Calculated properties

Within HISS, interstitial oxygen close to the interface of amorphous Al2O3 with the (001) face of In2O3 in the bixbyite structure (2.7 Å into the amorphous Al2O3 from interface 2, bonded to 1 Al + 1 In + 1 O at charge +2, bonded to 2 Al + 2 In at charge -2) (remark: one site in one model; not converged with the cell's size; its depth differs with its charge; the same calculation in HSE06 missed its lab check) is found to have a (+2/0) charge-transition level measured from the valence-band top of bixbyite In2O3 of 1.73 eV.